Simulation summary

Calculations on MgCeNi2P2 (space group P-3m1, no. 164) with OFR2 yield a computed energy gap of 0.00 eV.
With r²SCAN, we obtain for Lu2O (space group P-3m1) a computed energy gap of 0.00 eV.